At the SevenNet-l3i5 (machine-learned potential) level, Ce2STeH2 in P-3m1 shows a cell volume per atom of 19 A^3/atom.

At the MACE-MPA-0 (machine-learned potential) level, FePtRuV in Pmmm shows a G_H of 114.3 GPa, an E_VRH of 293.0 GPa, a polycrystalline Poisson's ratio ν (Hill average) of 0.282, a v_L (polycrystal) of 5.509 km/s, a shear sound speed (polycrystalline) of 3.035 km/s and a Debye characteristic temperature from elastic data of 423.1 K.

At the PET-OMat-S (machine-learned potential) level, Ba2FNiO3 in P4/nmm shows a cell volume per atom of 16 A^3/atom.

At the HSE06 hybrid DFT level, Co8Ir in I4/mmm (remark: doubtful: the cell isn't fully relaxed) shows a density of states within about 0.2 eV of the Fermi energy of 0.253 states/eV per atom, a spin polarization near the Fermi level of -26.55 % and a highest spin moment of any atom of 2.211 Bohr magnetons.